Bi3Te2Se (P3m1, no. 156) by GFN1-xTB (tight binding) → single-crystal elastic constant C44 31.76 GPa
CdHgBeTe3 (P3m1), -0.75% uniaxial strain along [1-100] by RPBE → electron band mass 0.07 m0